r²SCAN run on NpGa4 in Imma finished: mean Bader basin volume (Np) = 21.8 Å³, mean Bader basin volume (Ga) = 18.2 Å³
r²SCAN run on Cs2Zn(N3)4 in Pca2_1 finished: mean Bader basin volume (Cs) = 36.9 Å³, mean Bader basin volume (Zn) = 11.3 Å³, mean Bader basin volume (N) = 15.6 Å³
r2SCAN+U+rVV10 run on Fr2VBr6 in I4/mmm finished: mean Bader basin volume (Fr) = 39.8 Å³, mean Bader basin volume (V) = 9.4 Å³, mean Bader basin volume (Br) = 36.1 Å³
r²SCAN run on Y3Ru2Ga4 in C2/m finished: mean Bader basin volume (Y) = 16.1 Å³, mean Bader basin volume (Ru) = 23.3 Å³, mean Bader basin volume (Ga) = 21.3 Å³
r²SCAN run on CaIr2B2 in Fddd finished: mean Bader basin volume (Ca) = 13.0 Å³, mean Bader basin volume (Ir) = 21.2 Å³, mean Bader basin volume (B) = 9.0 Å³
r²SCAN run on ZrTi2Ru in P4/mmm finished: mean Bader basin volume (Zr) = 21.2 Å³, mean Bader basin volume (Ti) = 12.6 Å³, mean Bader basin volume (Ru) = 22.1 Å³
r2SCAN+U run on Ac2MnIrO8 in P-1 finished: mean Bader basin volume (Mn) = 6.7 Å³, mean Bader basin volume (Ac) = 21.9 Å³, mean Bader basin volume (Ir) = 11.4 Å³, mean Bader basin volume (O) = 14.1 Å³
r2SCAN+rVV10 run on CsSr2Br5 in Immm finished: mean Bader basin volume (Cs) = 40.2 Å³, mean Bader basin volume (Sr) = 19.2 Å³, mean Bader basin volume (Br) = 40.7 Å³
r²SCAN run on Hf4GaPN2 in P-6m2 finished: mean Bader basin volume (Hf) = 13.1 Å³, mean Bader basin volume (Ga) = 23.1 Å³, mean Bader basin volume (P) = 20.0 Å³, mean Bader basin volume (N) = 12.3 Å³
r²SCAN run on Hf2ZrRh4Si4 in Immm finished: mean Bader basin volume (Hf) = 12.8 Å³, mean Bader basin volume (Zr) = 14.6 Å³, mean Bader basin volume (Rh) = 18.0 Å³, mean Bader basin volume (Si) = 14.4 Å³
r2SCAN+rVV10 run on Sn2SbCl7 in C2/c finished: mean Bader basin volume (Sn) = 27.7 Å³, mean Bader basin volume (Sb) = 22.6 Å³, mean Bader basin volume (Cl) = 30.2 Å³
r²SCAN run on MgHfPdIn in F-43m finished: mean Bader basin volume (Mg) = 5.9 Å³, mean Bader basin volume (Hf) = 16.2 Å³, mean Bader basin volume (Pd) = 26.9 Å³, mean Bader basin volume (In) = 27.0 Å³
r²SCAN run on Rh2ZrAl in P4/mmm finished: mean Bader basin volume (Rh) = 21.2 Å³, mean Bader basin volume (Zr) = 13.2 Å³, mean Bader basin volume (Al) = 5.8 Å³
r2SCAN+U run on MgCrAs2O7 in P2_1/c finished: mean Bader basin volume (Mg) = 4.9 Å³, mean Bader basin volume (Cr) = 11.6 Å³, mean Bader basin volume (As) = 7.4 Å³, mean Bader basin volume (O) = 14.9 Å³
r²SCAN run on ordered Sr0.5Ca0.5Ag5 in Pmmm finished: mean Bader basin volume (Sr) = 20.2 Å³, mean Bader basin volume (Ca) = 15.7 Å³, mean Bader basin volume (Ag) = 21.8 Å³
r²SCAN run on Cu3Ti8S16 in C2/m finished: mean Bader basin volume (Cu) = 11.0 Å³, mean Bader basin volume (Ti) = 8.9 Å³, mean Bader basin volume (S) = 23.0 Å³